First-principles data

compound  symmetry  functional  result
Nb<sub>2</sub>CdBa<sub>3</sub>O<sub>9</sub>  P-3m1  r2SCAN shifted to the HSE06 gap  refractive index at long wavelengths 2.10; electronic permittivity 4.41; refractive index at 589 nm 2.15; birefringence at long wavelengths 0.021; birefringence at 589 nm 0.023; Abbe number 30
DyNd<sub>2</sub>Na<sub>3</sub>Te<sub>6</sub>  C2/m  r2SCAN+rVV10 shifted to the HSE06 gap  refractive index at long wavelengths 2.64; electronic permittivity 6.98; refractive index at 589 nm 3.02; birefringence at long wavelengths 0.176; birefringence at 589 nm 0.331; onset of direct absorption at 1 per μm 2.71 eV